Computed values

compound	space group	case	theory	remark	result
clean AlN(10-10) surface	-	B atom (in B2H6; bonded to 3 H, and to N of the surface) of reacted B2H6 (rearranged), at a coverage of 1.08/nm²	HSE06 ΔSCF on r2SCAN+rVV10 geometries	not checked against measurements; other products may be lower	chemical shift ΔEb of the boron 1s binding energy relative to boron bonded to 4 hydrogen atoms and to boron in B2H6 vapour -1.90 eV
(2×1)-reconstructed bare diamond(100) surface with unbuckled dimers	-	B atom (in BCl2; bonded to 2 Cl, and to C of the surface) of reacted BCl3 (split into BCl2 (on C) and Cl (on C)), at a coverage of 0.99/nm²	HSE06 ΔSCF on r2SCAN+rVV10 geometries	not checked against measurements; other products may be lower; less sure, as electrons probably drifted into a level that the hole pulls down	B 1s BE shift from B with 3 bonded Cl neighbors in BCl3 vapor -2.45 eV
bare (0001) β-Si3N4	-	B atom (in B2H5; bonded to 3 H and B, and to N of the surface; B-B 1.85 Å, B-surface N 1.54 Å) of reacted B2H6 (split into B2H5 (on N and Si) and H (on Si)), at a coverage of 0.67/nm²	PBEsol ΔSCF on r2SCAN+rVV10 geometries	not checked against measurements; the surface is metastable, as it has a lower form; other products may be lower	chemical shift ΔEb of the boron 1s binding energy relative to boron bonded to 4 hydrogen atoms and to boron in B2H6 vapour -0.30 eV
clean GaAs(110) surface	-	B atom (bonded to 3 F, and to As of the surface) of intact adsorbed BF3, at a coverage of 0.74/nm²	HSE06 ΔSCF on r2SCAN+rVV10 geometries	not checked against measurements	B 1s BE shift from B with 3 bonded F neighbors in BF3 vapor -4.80 eV
uncovered (0001) face of ruthenium	-	B atom (bonded to 3 C, and to 3 Ru of the surface) of intact adsorbed BMe3, at a coverage of 0.99/nm²	r2SCAN ΔSCF on r2SCAN+rVV10 geometries	not checked against measurements	core-level B 1s binding-energy shift (relative to B bonded to 3 C in gaseous BMe3, after adding the adsorbate-free surface's work function) -2.19 eV; initial-state part of the B 1s shift (relative to B bonded to 3 C in gaseous BMe3, after adding the adsorbate-free surface's work function) 1.59 eV; final-state (screening) part of the B 1s shift (relative to B bonded to 3 C in gaseous BMe3, after adding the adsorbate-free surface's work function) -3.78 eV
α-BeO	-	B–H complex (B_Be–H_i), charge -2, atom: B with 1 H at 1.13 Å, 2 O at 1.58 to 1.59 Å and 2 Be at 1.85 to 1.92 Å, part of the defect	r2SCAN ΔSCF	such values missed their lab check, which had only other elements	B 1s binding energy minus that of boron substituting for beryllium in charge state +1 -7.61 eV; B 1s initial-state CLS vs. B_Be (q = +1) -6.87 eV; final-state component of the B 1s CLS (vs. B_Be with q = +1) -0.74 eV
uncovered (110) face of molybdenum	-	B atom (in B2H5; bonded to 3 H and B, and to 3 Mo of the surface) of the adsorbed product of the step B2H6 → H* + B2H5* (B2H6 dissociates at its B-H bond), at a coverage of 0.89/nm²	r2SCAN ΔSCF on r2SCAN+rVV10 geometries	not checked against measurements; the product may have lower forms	work-function-corrected B 1s BE shift (adsorbate-free surface Φ added) relative to B bonded to 4 H and B in gas-phase B2H6 -2.70 eV; initial-state component of the B 1s binding-energy shift with respect to B bonded to 4 H and another B in the free B2H6 molecule (vacuum-referenced by adding the adsorbate-free surface's work function) 1.22 eV; final-state contribution ΔE_final to the B 1s BE shift from B bonded to 4 H and B in gaseous B2H6 (vacuum-referenced by adding the adsorbate-free surface's work function) -3.92 eV
Si0.5Ge0.5(100), with OH on each dimer's Si and H on its Ge, on alternate sides of the row	-	B atom (bonded to 3 Cl, and to O of the surface) of intact adsorbed BCl3, coverage 0.82 per nm²	PBEsol ΔSCF on r2SCAN+rVV10 geometries	not checked against measurements; one random arrangement of the alloy	B 1s BE shift from B with 3 bonded Cl neighbors in BCl3 vapor -2.15 eV
B1 N1	F-43m, no. 216	C–H complex (C_B–H_i), charge -2, atom: B with 3 N at 1.46 to 1.60 Å and 1 C at 1.59 Å, 1.6 Å from the defect	r2SCAN ΔSCF	such values missed their lab check, which had only other elements	B 1s core-level shift relative to the perfect crystal -2.86 eV; B 1s initial-state CLS vs. defect-free bulk -2.74 eV; ΔEB(B 1s) due to final-state effects (vs. the pristine host) -0.12 eV
hydroxylated wurtzite ZnO(10-10), with 3.0 terminal OH, 3.0 bridging OH and 3.0 H2O per nm² of surface	-	B atom (in BCl2; bonded to 2 Cl, and to 2 O of the surface) of the adsorbed product of the step O-H* + BCl3 → O-BCl2* + HCl, at a coverage of 0.75/nm²	HSE06 ΔSCF on r2SCAN+rVV10 geometries	not checked against measurements; the product may have lower forms	B 1s BE shift from B with 3 bonded Cl neighbors in BCl3 vapor -2.36 eV
TiN(111) with a complete NH monolayer at the would-be N positions	-	B atom (in BCl2; bonded to 2 Cl, and to N of the surface) of the adsorbed product of the step N-H* + BCl3 → N-BCl2* + HCl, at a coverage of 1.08/nm²	RPBE ΔSCF on r2SCAN+rVV10 geometries	not checked against measurements; an idealized termination; the product may have lower forms	work-function-corrected B 1s binding energy shift vs. B with 3 bonded Cl neighbours in BCl3 vapour (Φ of the adsorbate-free surface added) -6.06 eV
structurally distorted (100)-oriented cubic TaN with a bare surface	-	B atom (bonded to 3 Cl, and to N of the surface) of intact adsorbed BCl3, at a coverage of 0.65/nm²	r2SCAN ΔSCF on r2SCAN+rVV10 geometries	not checked against measurements; the thin slab distorts; the surface is metastable, as it has a lower form; the slab is probably too thin, so it may be 0.4 eV off; a bond of the surface opens	work-function-corrected B 1s binding energy shift vs. B with 3 bonded Cl neighbours in BCl3 vapour (Φ of the adsorbate-free surface added) -3.70 eV; B 1s binding-energy shift excluding final-state relaxation, with the pre-adsorption surface work function added (reference: B bonded to 3 Cl in gas-phase BCl3) -1.05 eV; final-state (FS) term of the B 1s CLS (ref. B bound to 3 Cl in BCl3 gas, adsorbate-free surface WF added) -2.65 eV